Computed values

## wurtzite AlN in P63mc, Fe on Al's site, charge 0, spin 5/2, about C3v symmetry, nucleus: N with 3 Al at 1.88 to 1.89 Å and 1 Fe at 1.95 Å, 1.95 Å from the atom with the most spin, mean of 3 alike
r²SCAN on HSE06 geometries results
¹⁴N nuclear quadrupole coupling constant: 0.30 MHz
N↑ − N↓ in the atom's Voronoi cell: 0.193 electrons